First-principles data

HCO* on F-precovered Mo(110), 10.7 F nm⁻², cell cross-section 1.12 nm^2 / rev-vdW-DF2 (remark: the layer rearranges into a higher form than its reference, and a lower one may exist; the layer has a lower arrangement that the search missed) / shortest adsorbate-to-substrate C–Mo bond distance: 2.19 Å / shortest adsorbate-to-substrate O–Mo bond distance: 2.10 Å / C-H bond length of the adsorbed species: 1.10 Å / C-O bond length of the adsorbed species: 1.42 Å